DFT results

Formula & Space group & Case & Functional & Result \\
\hline
sodium indium chloride Na$_3$InCl$_6$ & R3, no. 146 & pressure: 1 GPa & DD-r2SCANH & calculated electronic band gap 7.29 eV \\
Ta-V-W compound Ta$_4$VW & C2/m, no. 12 & +2.25% shear deformation between [010] and [001] & GGA-PBEsol & mean density of states in a window of roughly ±0.2 eV centred on E$_F$ 1.210 states/eV per atom; strain energy E$_s$ 1.627 meV atom⁻¹; shear stress σ$_s$ 1.392 GPa \\
Al4Co5 & I4/mmm & - & GAM & volume per atom 12.1 Å^3/atom \\
tetragonal YNbO4 & I41/a & +2% biaxial strain in the (001) plane & GGA-PBEsol & absorption edge at α = 10 μm⁻¹ 4.173 eV; reflectance R at λ = 589 nm 16.82 %; real part of the complex refractive index at 589 nm 2.391; imaginary part of the refractive index at 589 nm 0.000; real part of the complex refractive index at 193 nm 2.572; imaginary part of the refractive index at 193 nm 0.941 \\